First-principles data

(11-4) LiLa4ScTiO10 surface (P21, #4) / r2SCAN meta-GGA / surface formation energy: 1.08 J/m2
(210) BeInAlSiN4 surface (Pc, #7) / r2SCAN meta-GGA / surface formation energy: 2.08 J/m2
PaRu3B (Pm-3m), (110) surface / r2SCAN meta-GGA / surface formation energy: 2.56 J/m2
(112) NiPt surface (I41/amd, #141) / r2SCAN meta-GGA / surface formation energy: 1.74 J/m2